crystal; space group; system; theory; remark; VBM depth below vacuum [eV]
(100)-oriented ZnMgO2 surface; Pmma; 19.1 Å thick layer; vdW-DF2; -; 5.63
(11-20)-oriented Ge2SeTe surface; R3m; 6.1 Å thick layer; DFT (PBEsol); -; 4.78
(110)-oriented HgAg2GeS2Te2 surface; Fmm2; 9.0 Å thick layer; DFT (PBEsol); doubtful: the cells may differ in a second way, such as a distortion that only some of them made, so their differences needn't come from the stated change; 5.18
(001)-oriented Nb2FeO6 surface; C2/m; 17.9 Å thick layer; LDA+U; -; 4.63
Ge6SnSe8; -; 2D sheet; HSE06 hybrid DFT; -; 5.79
BiSBr; P21/m; sheet, 2 layers; HISS; -; 7.33
SnSSe; C2/m; 2D sheet, N = 2 layers; PBEsol+D3(BJ); -; 6.07
ZrSnTe4; Cmc21; sheet, 1 layer; MS-B86bl; -; 4.61